Crystal  Space group  System  Functional  Remark  Result
underdense amorphous InGaZnO4 of density 5.53 g/cm³  -  O atom (of a hydroxyl; neighbours Ga at 1.92 Å (which has 5 O), Zn at 2.09 Å (4 O), Zn at 2.13 Å (4 O); H at 0.979 Å; 0.98 Å from the defect) at interstitial H (charge +1; as a hydroxyl; nearest metals Zn at 2.4 Å, Zn at 2.4 Å, Zn at 2.4 Å, Ga at 2.4 Å and In at 2.7 Å), 1 eV broadening, energies calibrated against the measured ZnO peak  r2SCAN with half a core hole  not checked against measurements; a learned potential made the glass  peak cross-section of the O K-edge absorption (1st of 2 peaks) 1.17 Mb; peak cross-section of the O K-edge absorption (2nd of 2 peaks) 1.92 Mb
the aqueous cleavage of the Si-N bond of Si(NH2)2-NH in the ring Si(NH2)2NH(SiH2NH)3 (a cluster model of silicon nitride) by HF with H3O⁺  -  3 further explicit waters, etchant at 1 mol/L, its parts already together, associative path  LC-ωPBE-D3(BJ)/SMD//B3LYP-D4  this method missed its lab check; the change with temperature is unreliable; another path, with a much lower barrier, may be taken instead; ωB97M-V's Si-N barriers are far below those from measured etch rates  log10 of the Eyring rate per bond in s⁻¹ (80 °C, 1 mol/L of preassociated etchant) 5.3
reaction RuCl2(CO)3* → RuCl(CO)3* + Cl* on Ru/Si-terminated CsCl-type RuSi(110) precovered with 10.3 H per nm²  -  slab cell with a surface area of 0.97 nm²  RPBE//rev-vdW-DF2  -  activation barrier from the adsorbed reactant 0.18 eV; energy of the transition state relative to the gas-phase reactant 0.05 eV; energy of the transition state less that on the clean surface, both relative to the gas 1.04 eV
Sn monomer at a close-packed step on Rh(100)  -  -  transition-state theory on PBEsol  the same calculation in r2SCAN+rVV10 missed its lab check on barriers; the prefactor is assumed, and may be tenfold off  rate per path of descending the step by exchange (25 °C) 3.2e-12 s⁻¹; rate per path of descending the step by exchange (100 °C) 2.1e-07 s⁻¹; rate per path of descending the step by exchange (250 °C) 0.064 s⁻¹; rate per path of descending the step by exchange (400 °C) 70 s⁻¹
the sixth transition state in the aqueous cleavage of the Ge-O bond of GeF3-OSi(OH)3 (a cluster model of a silicate of Ge) by H3PO4  -  3 further explicit waters, etchant at 1 mol/L, associative path; at this point: Ge-O breaks  ωB97M-V/SMD//B3LYP-D4  -  intrinsic atomic orbital charge on the central Ge 1.88 e; intrinsic atomic orbital charge on the leaving O -0.92 e
rutile germanium(IV) oxide  P42/mnm, no. 136  Fe-on-Ge substitution, net spin moment: 2 μB for charge 0, 3 μB for charge -1, metastable defect configuration for charge -1  r2SCAN + one-dimensional multiphonon theory with HSE06 coupling  a lower electronic state was found; other routes probably dominate; such values missed their lab check badly, and real capture can be far faster  direct multiphonon capture cross-section at 300 K (hole capture at charge -1) 5.1e-21 cm²
gaseous InMe2(NC4H8)  -  name: dimethyl(pyrrolidino)indium  G0W0@ωB97X-D3(BJ)//ωB97X-D3(BJ)  not checked against measurements  binding energy of occupied level 14 (counted from the highest, with levels of like energy grouped) 21.5 eV; binding energy of occupied level 15 (counted from the highest, with levels of like energy grouped) 22.7 eV; binding energy of occupied level 16 (counted from the highest, with levels of like energy grouped) 23.0 eV; binding energy of occupied level 17 (counted from the highest, with levels of like energy grouped) 23.7 eV; binding energy of occupied level 18 (counted from the highest, with levels of like energy grouped) 23.8 eV; binding energy of occupied level 19 (counted from the highest, with levels of like energy grouped) 24.0 eV
amorphous Ga-Zn-O with Ga:Zn = 1:2  -  H atom (neighbours Zn at 1.68 Å (which has 3 O), Zn at 1.72 Å (3 O); nearest O at 2.94 and 2.94 Å) at an O vacancy holding one H (charge +1; as H on metal; the missing O was bonded to 1 Ga and 3 Zn; nearest metals Zn at 1.7 Å, Zn at 2.3 Å, Zn at 2.5 Å, Zn at 2.6 Å and Ga at 3.3 Å)  HSE06 on r2SCAN geometries  such values missed their lab check, which had only other elements; a learned potential made the glass; includes a lasting rearrangement of the glass  quadrupole coupling C_Q of ²H 0.068 MHz; field-gradient asymmetry η 0.26
F elimination from adsorbed SiH3F to adsorbed SiH3 on Si-terminated ZrSi2(021) (lattice axes c < a < b)  -  -  harmonic transition-state theory on rev-vdW-DF2  this method missed its lab check on barriers; DFT didn't follow the whole path  log10 of the forward rate constant in s⁻¹ (200 °C) 7.0; log10 of the forward rate constant in s⁻¹ (300 °C) 7.8; log10 of the forward rate constant in s⁻¹ (400 °C) 8.3; log10 of the backward rate constant in s⁻¹ (300 °C, per site at unit coverages) -0.7; log10 of the reaction probability per collision from the gas (300 °C) -3.9
monoclinic ZrO2  P21/c  interstitial Zr, net spin 0 μB at charge +2 and 1 μB at charge +1  HISS  this method missed its lab check  transition level above valence band (+2/+1) 4.68 eV; transition level below conduction band (+2/+1) 1.46 eV
hexagonal La2O3  P-3m1  Si on La's site next to Sr on La's site, charge +1, spin 1/2, about C1 symmetry, nucleus: La with 7 O at 2.33 to 2.69 Å, 2.61 Å from the atom with the most spin  DD-PBE0 on HSE06 geometries  a lower, rearranged state exists; the isotropic part lacks core polarization  isotropic ¹³⁹La hyperfine coupling a 7.62 MHz; axial ¹³⁹La hyperfine coupling b (A∥ = a + 2b) 30.7 MHz
amorphous In-Ga oxide (In:Ga = 1:2)  -  In atom (bonded to 5 O; 3.91 Å from the defect) at an O vacancy (charge +2; the missing O was bonded to 1 In and 2 Ga; nearest metals Ga at 1.8 Å, In at 2.1 Å, Ga at 2.6 Å, Ga at 3.2 Å and In at 3.3 Å)  HSE06 on r2SCAN geometries  such values missed their lab check, which had only other elements; a learned potential made the glass; includes a lasting rearrangement of the glass  quadrupole coupling C_Q of ¹¹⁵In -158 MHz
180°-twisted heterobilayer of CdCl2 atop HfSe2 with the stacking sequence AbC BaC  -  stacking notation starts at the bottom, capitals mark anions, common in-plane lattice imposed on the layers  rev-vdW-DF2  not checked against measurements  valence band maximum relative to the vacuum above -5.717 eV; conduction band minimum relative to the vacuum above -5.120 eV
Q³ α-cristobalite SiO2(101) surface (4.9 SiOH nm⁻²)  -  band of the O-H stretch of weakly hydrogen-bonded OH bonded to Hf and Si (one mode per cell) at the reacting site after the step B-O-H* + Hf(NMe2)4 → B-O-Hf(NMe2)3* + HNMe2 (earlier: BCl3 binds at O-H and loses Cl as HCl, then H2O replaces the grafted group's Cl with OH, releasing HCl (twice)), 1.6 nm² per periodic cell  rev-vdW-DF2  such values missed their lab check in r2SCAN+rVV10; the product may have lower forms  harmonic wavenumber 3472 cm-1
hexagonal elemental silicon  P63/mmc, no. 194  hexagonal-diamond structure, in shear on (10-10) along [-12-10], other stresses relaxed  RPBE  not checked against measurements  engineering shear strain at the peak stress 24.5 %
non-crystalline In–Ga–Zn oxide with [In]:[Ga]:[Zn] = 2:1:1  -  Ga atom (bonded to 4 O; to 5 O without the defect; 2.30 Å from the defect) at an O vacancy (charge +2; the missing O was bonded to 1 In, 2 Ga and 1 Zn; nearest metals In at 1.9 Å, Ga at 2.2 Å, Zn at 2.2 Å, Ga at 2.3 Å and Zn at 2.9 Å)  HSE06 on r2SCAN geometries  such values missed their lab check; a learned potential made the glass  quadrupole coupling C_Q of ⁷¹Ga -12.4 MHz